{"compound": "NaLiO", "space_group": "Cmmm", "method": "GGA-PBEsol", "remark": "doubtful: the cell and its end members may not have kept one structure", "energy of mixing from Li2O and Na2O in the P42/mnm structure [meV/atom]": 36.19}
{"compound": "BaPb2", "space_group": "Pnma", "method": "PET-OMat-S+D3(BJ) (machine-learned potential)", "volume [Å³ per atom]": 36.4}
{"compound": "GaPOS3", "space_group": "P1", "method": "GGA-PBEsol", "formation energy [eV per atom]": -0.83}
{"compound": "Cu5Si", "space_group": "P-62m", "system": "uniaxial strain ∥ [11-20]: -1%", "method": "r²SCAN", "remark": "without LO-TO splitting", "highest zone-center phonon [cm⁻¹]": 297}
{"compound": "Mo2PtRh", "space_group": "P4/mmm", "method": "GGA-PBEsol", "lowest optical phonon at the zone centre (negative if imaginary) [cm⁻¹]": 111.3, "resistivity from phonons at 300 K (in the basal plane) [μΩ cm]": 12.45, "resistivity from phonons at 300 K (along c) [μΩ cm]": 18.08, "electron-phonon coupling constant λ": 0.546, "electrons' mean free path at 300 K [nm]": 7.148}
{"compound": "Mg3YAu4", "space_group": "P4/mmm", "method": "GGA-PBEsol", "lowest optical phonon at the zone centre (negative if imaginary) [cm⁻¹]": 27.51}
{"compound": "Cs2AgRhCl6", "space_group": "Fm-3m", "system": "using the Cs2KRhCl6 cell parameters", "method": "HISS+SOC", "calculated band gap [eV]": 3.15}
{"compound": "Nb2MoSi6", "space_group": "C222", "method": "PET-OMAD-S (machine-learned potential)", "volume [Å³ per atom]": 14.0}
{"compound": "K2NaLiSSe", "space_group": "Pmm2", "system": "+1% biaxial strain in the (100) plane, other dimensions held", "method": "v2-sregTM", "calculated band gap [eV]": 2.63}
{"compound": "SrPt3Si2", "space_group": "P6/mmm", "method": "PET-MAD-S 1.6 (machine-learned potential)", "bulk modulus [GPa]": 146}
{"compound": "Rb2CaMgF6", "space_group": "Fm-3m", "method": "SevenNet-l3i5+D3(BJ) (machine-learned potential)", "remark": "without LO-TO splitting", "highest zone-center phonon [cm⁻¹]": 473}
{"compound": "Pb4STe3", "space_group": "C2/m", "system": "-0.75% uniaxial strain along [010]", "method": "MACE-MPA-0 (machine-learned potential)", "volume [Å³ per atom]": 33.2}